Computed values

Formula, Symmetry, System, Method, Bader charge of the Na atom in charge state -1 [e], Bader charge of the Na atom in charge state -2 [e]
cubic ordered AlSb0.75As0.25, No. 215, "Na substitutional on Al (NaAl), an ordered alloy", r2SCAN+rVV10, 0.78, 0.78